[r²SCAN] AlGaSSe2 [Cm, monoclinic], 71% unlike-species pairs, Cm ordering: V/N = 24.3 Å3/atom
[PBEsol] ordered In0.6Ga0.4N [I-4m2, tetragonal]: V/N = 13.7 Å3/atom